First-principles data

With PBEsol on HSE06 geometries, we obtain for Be on Ga's site in beta-Ga2O3 (C2/m) (charge +1, spin 1, on the Ga site with 4 O at a mean 1.84 Å, about C1 symmetry, nucleus: Be with 4 O at 1.59 to 1.79 Å, part of the defect, 1.79 Å from the atom with the most spin) (remark: a lower, rearranged state exists) an isotropic hyperfine coupling constant for ⁹Be of 2.45 MHz, a ⁹Be anisotropic hyperfine parameter b (A∥ = a + 2b) of 0.41 MHz, a quadrupole interaction constant eQV_zz/h for ⁹Be of -0.74 MHz and a local spin population from Voronoi analysis of -0.012 electrons.
Calculations on beryllium replacing boron complexed with beryllium replacing boron in hexagonal BN (at the measured lattice, charge -1, spin 1/2, about C2 symmetry, nucleus: Be with 3 N at 1.55 to 1.58 Å, part of the defect, 1.58 Å from the atom with the most spin, mean of 2 alike) with r2SCAN on HSE06 geometries yield an isotropic hyperfine coupling constant for ⁹Be of 4.74 MHz, a ⁹Be anisotropic hyperfine parameter b (A∥ = a + 2b) of -2.01 MHz, a quadrupole interaction constant eQV_zz/h for ⁹Be of 2.24 MHz and a local spin population from Voronoi analysis of 0.015 electrons.
Calculations on a nitrogen vacancy complexed with beryllium replacing aluminum in wurtzite AlN (P63mc) (charge +1, spin 1/2, about Cs symmetry, nucleus: Be with 3 N at 1.70 Å, part of the defect, 3.61 Å from the atom with the most spin) with PBEsol on HSE06 geometries yield an isotropic hyperfine coupling constant for ⁹Be of 0.06 MHz, a ⁹Be anisotropic hyperfine parameter b (A∥ = a + 2b) of -0.45 MHz, a quadrupole interaction constant eQV_zz/h for ⁹Be of 2.02 MHz and a local spin population from Voronoi analysis of 0.053 electrons.
Calculations on an oxygen interstitial defect complexed with beryllium replacing silicon in 4H-CSi (4H polytype, charge -1, spin 1/2, on the quasi-cubic site of Si, about Cs symmetry, nucleus: Be with 1 O at 1.78 Å and 3 C at 1.82 to 1.92 Å, part of the defect, 2.47 Å from the atom with the most spin) with DD-PBE0 on HSE06 geometries yield an isotropic hyperfine coupling constant for ⁹Be of -1.32 MHz, a ⁹Be anisotropic hyperfine parameter b (A∥ = a + 2b) of -0.62 MHz, a quadrupole interaction constant eQV_zz/h for ⁹Be of 1.38 MHz and a local spin population from Voronoi analysis of 0.005 electrons.
With DFT-HSE06, we obtain for iron replacing gallium complexed with beryllium replacing gallium in alpha-GaN (charge -1, spin 5/2, about C1 symmetry, nucleus: Be with 4 N at 1.82 to 1.84 Å, part of the defect, 3.13 Å from the atom with the most spin) an isotropic hyperfine coupling constant for ⁹Be of -0.46 MHz, a ⁹Be anisotropic hyperfine parameter b (A∥ = a + 2b) of -0.35 MHz, a quadrupole interaction constant eQV_zz/h for ⁹Be of -0.06 MHz, a local spin population from Voronoi analysis of 0.011 electrons, a s contribution to the site's PAW-sphere spin magnetisation of 0.001 electrons and an atomic p spin population ρp (PAW sphere) of 0.004 electrons.